## SrH2S2, sheet, parallel-stacked bilayer, H on top of S
rVV10 results
E_vac − E_VBM: 5.33 eV

## YLuBiO2 (Cmme), 2 + 2 superlattice
HSE06 hybrid DFT results
remark: doubtful: it includes the strain energy of another functional's geometry
ΔEf: -2.84 eV per atom

## FeCoPd3 (R3m)
DFT (PBEsol) results
magnetic moment per atom: 1.16 μB per atom

## Ga2TeSe, sheet, two layers, turned 180°, Se over a hollow
r2SCAN+D3(BJ) results
adhesion energy between the two layers: 0.248 J/m^2

## Sc3B (R-3m, No. 166)
MGGAC results
calculated band-gap energy: 0.00 eV

## Ca4NiCo3 (Pmm2, No. 25)
r2SCAN meta-GGA results
remark: doubtful: it includes the strain energy of another functional's geometry
ΔEf: 0.17 eV per atom

## NiGe2 (Fm-3m, No. 225)
HISS results
compression modulus: 129 GPa

## CaMgSn2O6 (Amm2, No. 38), superlattice with 1/1 periodicity
SevenNet-0+D3(BJ) (machine-learned potential) results
highest Γ-point phonon frequency of the simulation cell: 634.4 cm-1

## Cd2SiGeN4 (I-4, No. 82), superlattice with 3/3 periodicity
DFT (PBEsol) results
direction-averaged hole mass mh (harmonic mean): 1.024 m_e

## Cu2AlB2 (Cmmm, No. 65)
r2SCAN meta-GGA results
cell volume per atom: 10.5 Å3/atom

## Mg2LiY (P4/mmm, No. 123), superlattice with 2/2 periodicity
HSE06 hybrid DFT results
cell volume per atom: 24.6 Å3/atom

## LaAg2In2 (I4/mmm, No. 139)
r2SCAN meta-GGA results
electronic density of states near the Fermi level (within about 0.4 eV): 0.567 states/eV per atom